Computed values

| Formula | Space group | Case | Theory | Result |
|---|---|---|---|---|
| hexagonal cesium chromium selenide CsCr₃Se₃ | P6₃/m, no. 176 | - | GGA-PBE | magnetic moment per atom 0.00 μB per atom |
| rhombohedral sodium barium gold antimonide NaBaAu₃Sb₂ | R3̄m, no. 166 | - | r2SCAN+rVV10 | crystallographic density D_x 8.35 g/cc; cohesive energy E_c 3.48 eV/atom; electronic DOS g(E_F) 0.03 per eV per atom |
| NiPtO2 | P63/mmc | - | r²SCAN | maximum atomic magnetic moment μ_max 1.13 μB; saturation magnetic polarisation J_s 0.30 T; magnitude of the spin polarisation P at the Fermi energy 82 %; energy of the lowest non-ferromagnetic order relative to the ferromagnetic state 20.3 meV per magnetic atom |
| trigonal Y₂SiIBr | P3m1, no. 156 | - | r²SCAN | electronic contribution to the dielectric constant from r2SCAN 11.81 |
| cubic intermetallic Li₅Ir₂Sn | Pn3̄m, no. 224 | - | r²SCAN | magnetic moment per atom 0.00 μB per atom |
| rhombohedral rubidium scandium oxide RbScO₂ | R3̄m, no. 166 | - | GGA-PBE | magnetic moment per atom 0.00 μB per atom |
| CsCu4Se3 | P4/mmm | - | r²SCAN | crystallographic density D_x 6.14 g/cc; decomposition energy (negative if stable) 20 meV per atom; cohesive energy E_c 3.44 eV/atom; electronic DOS g(E_F) 0.46 per eV per atom |
| NiTcF6 | Pn-3 | - | r2SCAN+U | crystallographic density D_x 4.22 g/cc; decomposition energy (negative if stable) 14 meV per atom |
| triclinic potassium strontium cobalt fluoride KSrCoF₆ | P1̄, no. 2 | - | a learned potential, harmonic, on a structure that the potential relaxed and DFT didn't | MLIP-predicted lowest ω_opt(Γ) (< 0 if imaginary) 66 cm⁻¹; MLIP highest zone-center phonon frequency without the non-analytical correction 842 cm⁻¹; lowest phonon frequency at cell-doubling wavevectors from a machine-learning potential (negative if imaginary) 37 cm⁻¹; frequency of the most unstable phonon mode with a machine-learned interatomic potential (negative, or 0 if all modes are stable) 0 cm⁻¹; highest phonon frequency from a machine-learned interatomic potential 842 cm⁻¹; first moment of the normalised phonon DOS from a machine-learned potential 266 cm⁻¹ |
| trigonal potassium lanthanum hafnium sulfide KLaHf₂S₆ | P3̄1m, no. 162 | - | r²SCAN | bulk modulus B 23 GPa |
| trigonal GeSbI₂ | P3m1, no. 156 | - | r²SCAN | magnetic moment per atom 0.00 μB per atom |
| cubic intermetallic Fe₃Rh | Pm3̄m, no. 221 | - | r²SCAN | crystallographic density D_x 8.95 g/cc; decomposition energy (negative if stable) 6 meV per atom; cohesive energy E_c 5.02 eV/atom; electronic DOS g(E_F) 0.33 per eV per atom |
| cubic K₂TeI₆ | Fm3̄m, no. 225 | - | HSE | calculated minimum direct band gap 2.09 eV |
| orthorhombic yttrium copper oxide Y₂Cu₂O₅ | Pna2₁, no. 33 | - | r²SCAN | bulk modulus B 130 GPa |
| tetragonal intermetallic Ni₅PtZn₂ | P4̄m2, no. 115 | - | r²SCAN | volume per atom 11.8 Å³ per atom |
| monoclinic N₂S₃O₂ | C2/c, no. 15 | - | r2SCAN+D4 | calculated minimum direct band gap 2.26 eV |
| Pb2S4O6(SO4) | C2 | - | GGA-PBE | volume per atom 17.4 Å³ per atom |
| tetragonal strontium nickel zinc phosphide SrNiZnP₂ | P4/nmm, no. 129 | without spin polarization | r²SCAN | volume per atom 18.4 Å³ per atom |
| monoclinic intermetallic Pd₄Pt₃Cu₄ | C2/m, no. 12 | - | DFT-LDA | crystallographic density D_x 14.36 g/cc; electronic DOS g(E_F) 0.93 per eV per atom |
| PbHfO3 | R3m | - | r2SCAN+rVV10 | magnetic moment per atom 0.00 μB per atom |
| rhombohedral lutetium titanium oxide LuTiO₃ | R3c, no. 161 | - | r²SCAN | volume per atom 11.9 Å³ per atom |
| monoclinic Hf₇Ge₃O₂₀ | C2, no. 5 | - | DD-r2SCANH with spin-orbit coupling | lowest direct band-to-band transition energy minus band gap in DD-r2SCANH 0.15 eV |
| tetragonal intermetallic Ti₄MoAl₄ | P4/mmm, no. 123 | - | r²SCAN | maximum atomic magnetic moment μ_max 0.38 μB; saturation magnetic polarisation J_s 0.00 T; magnitude of the spin polarisation P at the Fermi energy 0.0 %; energy of the lowest non-ferromagnetic order relative to the ferromagnetic state -4 meV per magnetic atom |
| B2 RhGa | Pm3̄m, no. 221 | - | r²SCAN | magnetic moment per atom 0.00 μB per atom |